Computed values

## NiKRbP2 [Cmcm]
r2SCAN results
volume: 25.2 Å³ per atom